1. gas-phase dissociative electron attachment e⁻ + PMe2Ph → PMePh⁻ + CH3: CCSD(T)//ωB97X-D3(BJ) (remark: not checked against measurements) thermodynamic energy threshold E_thr at 0 K 1.66 eV
2. HfO2 in Pca21, N on O's site next to N on O's site, in its lowest form at each charge: HSE (remark: the spin is unsure; its two charges lie on unlike sites or axes; not checked against measurements) (3+/2+) thermodynamic transition level above the valence band edge 1.95 eV, rate of change with pressure of E_T − E_V for the (+3/+2) level -27 meV/GPa, pressure coefficient of the depth of the (+3/+2) charge transition level below the conduction band edge 36 meV/GPa